Simulation summary

[HSE06 ΔSCF on r2SCAN geometries] a-InGaZnO4 at a low density of 5.24 g/cm³, Ga atom (neighbours O at 1.82, 1.84, 1.87 and 1.89 Å; nearest metal Zn at 3.11 Å), defect-free, melt-quenched sample 7 (remark: not checked against measurements; a learned potential made the glass): Ga 2p chemical shift in binding energy, referenced to the average of all Ga sites in the defect-free film = 0.09 eV
[HSE06 ΔSCF on r2SCAN geometries] Ga2O3 in the amorphous state, Ga atom (neighbours O at 1.76, 1.83, 1.86 and 1.90 Å; nearest metal Ga at 2.71 Å; 3.0 Å from the defect) at an O vacancy (charge +2; the missing O was bonded to 3 Ga; nearest metals Ga at 2.1 Å, Ga at 2.4 Å, Ga at 3.0 Å, Ga at 3.2 Å and Ga at 3.5 Å) (remark: not checked against measurements; a learned potential made the glass; the structure isn't a minimum in HSE06; includes a lasting rearrangement of the glass; without the cell's charged background, about 0.2 eV higher per unit of positive charge): Ga 2p chemical shift in binding energy, referenced to the average of all Ga sites in the defect-free film = 0.42 eV